{"formula": "MnNi5", "sg": "P-62m", "case": "-2.25% biaxial strain in the (0001) plane, other dimensions held", "xc": "HSE12s", "calculated VBM–CBM gap [eV]": 0.00}
{"formula": "Ni7Fe2", "sg": "P-31m, no. 162", "xc": "EAM (force field)", "bulk modulus B_0 [GPa]": 163}
{"formula": "Cd3Hf9CN2", "sg": "P-3m1, no. 164", "xc": "r2SCAN", "density of states within about 0.4 eV of the Fermi energy [states/eV per atom]": 0.477}
{"formula": "CCl2F3I", "sg": "Cmce", "case": "-1.2% uniaxial strain along [001]", "xc": "HSE06+D3(BJ)", "calculated direct gap E_g,dir [eV]": 3.373, "direction-averaged hole mass m_h (harmonic mean) [mₑ]": 1.359}
{"formula": "NbNaS2", "sg": "P-6m2, no. 187", "case": "-1% biaxial strain in the (0001) plane", "xc": "HLE17", "calculated direct gap E_g,dir [eV]": 1.424}
{"formula": "C4N5Te3", "sg": "P-1, no. 2", "case": "at 4.5 GPa", "xc": "optB88-vdW", "density of states within about 0.4 eV of the Fermi energy [states/eV per atom]": 0.188}
{"formula": "B4N2PSb", "sg": "Cm, no. 8", "case": "-2% biaxial strain in the (100) plane", "xc": "GFN1-xTB (tight binding)", "mean atomic volume [A^3/atom]": 10.5}
{"formula": "Pt2NbLi", "sg": "P4/mmm, no. 123", "case": "+2% biaxial strain in the (001) plane", "xc": "r2SCAN", "cell parameter a [Å]": 2.935, "lattice parameter c [Å]": 6.809, "D_calc [g/cm^3]": 13.87, "mean nearest-neighbour (NN) spacing [Å]": 2.637, "shortest Li–X distance (X in the first shell) [Å]": 2.586, "distance from Li to its farthest first-shell neighbor [Å]": 2.935}
{"formula": "Ni3Rh3Mo4", "sg": "P3m1, no. 156", "xc": "PBEsol", "E_form [eV per atom]": 0.11}
{"formula": "La5As4Sb", "sg": "R-3m, no. 166", "xc": "MS0", "density of states within about 0.2 eV of the Fermi energy [states/eV per atom]": 0.097}
{"formula": "AuPt4Mn5", "sg": "P4/mmm, no. 123", "case": "spins ferromagnetic", "xc": "MVS", "net spin moment [Bohr magnetons per atom]": 2.30}
{"formula": "CoGaF6", "sg": "R-3, no. 148", "xc": "r2SCAN", "remark": "doubtful: two programs disagree under PBEsol", "lattice parameter c [Å]": 13.23, "mean nearest-neighbour (NN) spacing [Å]": 1.899}
{"formula": "Ni7Ti", "sg": "P-6m2, no. 187", "xc": "EAM (force field)", "Hill-averaged shear modulus G_H [GPa]": 66.33, "E_Hill [GPa]": 173.9, "c11 [GPa]": 273.0, "c12 [GPa]": 127.5, "c13 [GPa]": 79.52, "c33 [GPa]": 266.4}
{"formula": "GaMgF5", "sg": "P-1, no. 2", "xc": "PBEsol", "average electronic part of the relative permittivity": 2.178, "orientationally averaged refractive index in the long-wavelength limit": 1.476}
{"formula": "VZrN2", "sg": "P3m1, no. 156", "xc": "r2SCAN", "E_form [eV per atom]": -1.50}
{"formula": "IrSi", "sg": "P2_1/c, no. 14", "case": "+2.4% biaxial strain in the (001) plane, other dimensions held", "xc": "r2SCAN", "density of states within about 0.2 eV of the Fermi energy [states/eV per atom]": 0.096, "energy difference ΔE with respect to the unstrained lattice [meV atom⁻¹]": 26.92, "⟨σ_∥⟩ (tension positive) [GPa]": 12.13}
{"formula": "MnCa2I6", "sg": "P-31m, no. 162", "case": "at 1 GPa", "xc": "rev-vdW-DF2", "cell parameter a [Å]": 7.416, "lattice parameter c [Å]": 6.743, "D_calc [g/cm^3]": 4.636, "mean nearest-neighbour (NN) spacing [Å]": 2.950, "shortest I–X distance (X in the first shell) [Å]": 2.913, "distance from I to its farthest first-shell neighbor [Å]": 3.082}
{"formula": "Al10Cu2Rh3Pt", "sg": "Amm2, no. 38", "xc": "PET-MAD-S 1.6 (machine-learned potential)", "mean atomic volume [A^3/atom]": 13.9}
{"formula": "C6H10O6", "sg": "C2", "case": "at 6 GPa", "xc": "PBEsol+D3", "direction-averaged hole mass m_h (harmonic mean) [mₑ]": 1.879}
{"formula": "cotunnite HfO2", "sg": "Pnma", "case": "+3% biaxial strain in the (001) plane", "observed": "unstrained HfO2 (phase not stated): band gap = 5.8 eV (approximate)", "xc": "WC", "calculated VBM–CBM gap [eV]": 3.46}
{"formula": "CuAuPb2S2F2", "sg": "P-4m2, no. 115", "xc": "r2SCAN", "direction-averaged hole mass m_h (harmonic mean) [mₑ]": 0.759}
{"formula": "Zn2Hg3S5", "sg": "I-4m2, no. 119", "case": "-0.5% uniaxial strain along [001]", "xc": "HSE06", "mean atomic volume [A^3/atom]": 23.4}
{"formula": "PtFeBaO6", "sg": "P-31c, no. 163", "case": "no spin", "xc": "r2SCAN", "mean atomic volume [A^3/atom]": 14.2}
{"formula": "zinc-blende GaN", "sg": "F-43m, no. 216", "case": "+0.8% uniaxial strain along [110]", "observed": "unstrained GaN (cubic, F-43m): band gap = 3.23 eV (300 K)", "xc": "GLLB-SC", "calculated direct gap E_g,dir [eV]": 2.935}